Computed values

When Re₅Si (Cmmm) is calculated with optB88-vdW, the density of states within about 0.2 eV of the Fermi energy is 1.041 states/eV per atom. We ran r²SCAN on Fe₄IrPdSi₂ (P4̄m2) and found that its density of states within about 0.2 eV of the Fermi energy is 0.334 states/eV per atom, its spin polarization near the Fermi level is 15.74 %, its maximum local spin moment is 3.038 μ_B and its mL (most magnetic element) is 0.044 μ_B. We ran LDA on NbMo₂CrN₂ (P4mm) (+3% (001) biaxial strain) and found that its density of states within about 0.2 eV of the Fermi energy is 0.480 states/eV per atom, its spin polarization near the Fermi level is 4.23 %, its maximum local spin moment is 2.019 μ_B, its magnetocrystalline anisotropy energy (positive for an easy axis) is 0.053 meV/atom, its E_MCA/V (easy axis positive) is 0.706 MJ/m³ and its mL (most magnetic element) is -0.063 μ_B. When TaPtSe₂Te₂ (P3̄m1) is calculated with r2SCAN+rVV10, the density of states within about 0.2 eV of the Fermi energy is 0.389 states/eV per atom, the G_Hill is 24.72 GPa, the Hill-averaged Young's modulus is 61.40 GPa, the C11 is 133.1 GPa, the C12 is 38.30 GPa and the C13 is 20.08 GPa. We ran v2-sregTM on HfTiAg (P4/mmm) and found that its density of states within about 0.2 eV of the Fermi energy is 0.475 states/eV per atom. When Hf2Ru3N5 (I4/mmm) (on the lattice of Hf2Ti3N5) is calculated with LDA, the density of states within about 0.2 eV of the Fermi energy is 0.670 states/eV per atom and the spin polarization near the Fermi level is 3.29 %. When Al₄N₂AsSb (P3m1) (pressurized to 5 GPa) is calculated with LDA, the density of states within about 0.2 eV of the Fermi energy is 0.269 states/eV per atom. When TiVCN (R3m) is calculated with GGA-PBEsol, the density of states within about 0.2 eV of the Fermi energy is 0.416 states/eV per atom and the average vF is 4.325 10⁵ m/s. We ran GGA-PBEsol on Zr₂Ta₂NbCo (C2/m) (+2% strain along [001], no Poisson relaxation) and found that its density of states within about 0.2 eV of the Fermi energy is 0.794 states/eV per atom, its elastic strain energy is 5.241 meV/atom and its σ (uniaxial, tension positive) is 4.774 GPa. When ScHfAs (P4/nmm) is calculated with GGA-PBEsol, the density of states within about 0.2 eV of the Fermi energy is 0.824 states/eV per atom, the G_Hill is 53.89 GPa, the Hill-averaged Young's modulus is 139.0 GPa, the C11 is 144.2 GPa, the C12 is 95.83 GPa and the C13 is 73.71 GPa. When cupric oxide (Cmce) (shear strain of +1.5% between the [010] and [100] directions) is calculated with r2SCAN+rVV10, the density of states within about 0.2 eV of the Fermi energy is 0.647 states/eV per atom, the elastic strain energy is 0.202 meV/atom and the stress in shear is 0.287 GPa. We ran r²SCAN on Sc₂ZrPd (P4/mmm) (+1% biaxial strain in (001), no Poisson relaxation) and found that its density of states within about 0.2 eV of the Fermi energy is 1.076 states/eV per atom, its average vF is 3.061 10⁵ m/s, its elastic strain energy is 2.589 meV/atom and its direction-averaged in-plane stress σip (positive for tension) is 2.060 GPa. We ran GGA-PBEsol on Mg₄AgAl₃ (P4/mmm) and found that its density of states within about 0.2 eV of the Fermi energy is 0.371 states/eV per atom. We ran r²SCAN on Al₂GaP₂As (I4mm) and found that its density of states within about 0.2 eV of the Fermi energy is 0.384 states/eV per atom. We ran HSE03 on Fe₂CoPdNi₄ (P4/mmm) and found that its density of states within about 0.2 eV of the Fermi energy is 0.309 states/eV per atom, its spin polarization near the Fermi level is -45.72 % and its maximum local spin moment is 3.545 μ_B. We ran LAK on InMn2Rh3 (P4/mmm) and found that its density of states within about 0.2 eV of the Fermi energy is 0.612 states/eV per atom, its spin polarization near the Fermi level is 51.18 % and its maximum local spin moment is 3.897 μ_B.